{"formula": "As6S5", "sg": "P1", "case": "NM calculation", "xc": "r²SCAN+rVV10", "theoretical density [g/cm^3]": 3.57, "atomization energy per atom [eV/atom]": 3.19}
{"formula": "Zr5SrSbN3", "sg": "I-4m2", "xc": "DFT (r2SCAN)", "theoretical density [g/cm^3]": 6.33, "atomization energy per atom [eV/atom]": 6.14, "D(EF) [per eV per atom]": 0.486}
{"formula": "CaAu5", "sg": "P6/mmm", "xc": "DFT (r2SCAN)", "theoretical density [g/cm^3]": 13.74, "decomposition energy ΔEd (compound minus competing phases) [meV/atom]": 10, "atomization energy per atom [eV/atom]": 3.63, "D(EF) [per eV per atom]": 0.29}
{"formula": "Ca5Ga2HI", "sg": "I4/mcm", "xc": "DFT-PBEsol", "theoretical density [g/cm^3]": 3.36, "D(EF) [per eV per atom]": 0.18}
{"formula": "Zr4Au2C3", "sg": "R-3m", "xc": "DFT (r2SCAN)", "theoretical density [g/cm^3]": 9.43, "atomization energy per atom [eV/atom]": 6.68, "D(EF) [per eV per atom]": 0.25}
{"formula": "ZrPtBa3S6", "sg": "Cc", "xc": "DFT (r2SCAN)", "theoretical density [g/cm^3]": 5.09, "atomization energy per atom [eV/atom]": 5.12}
{"formula": "Ga15AgAs15I", "sg": "P3m1", "xc": "r²SCANh", "theoretical density [g/cm^3]": 5.34, "decomposition energy ΔEd (compound minus competing phases) [meV/atom]": 97}
{"formula": "HfLuCaN3", "sg": "P3112", "xc": "DFT (r2SCAN)", "theoretical density [g/cm^3]": 9.23, "decomposition energy ΔEd (compound minus competing phases) [meV/atom]": 51, "atomization energy per atom [eV/atom]": 6.37}
{"formula": "AlInCl4", "sg": "P21/c", "xc": "DFT (r2SCAN)", "theoretical density [g/cm^3]": 2.63, "decomposition energy ΔEd (compound minus competing phases) [meV/atom]": -53, "atomization energy per atom [eV/atom]": 3.44}
{"formula": "WMoO6", "sg": "P21/c", "xc": "r²SCAN+rVV10", "theoretical density [g/cm^3]": 6.37, "decomposition energy ΔEd (compound minus competing phases) [meV/atom]": 56, "atomization energy per atom [eV/atom]": 6.09}
{"formula": "CsOH·3H2O", "sg": "P21/c", "xc": "r²SCAN+rVV10", "theoretical density [g/cm^3]": 2.78, "decomposition energy ΔEd (compound minus competing phases) [meV/atom]": -7, "atomization energy per atom [eV/atom]": 3.60}
{"formula": "AlNb2Sc2C2Cl", "sg": "P63/mmc", "xc": "DFT-PBEsol", "theoretical density [g/cm^3]": 5.18, "decomposition energy ΔEd (compound minus competing phases) [meV/atom]": 20, "D(EF) [per eV per atom]": 0.22}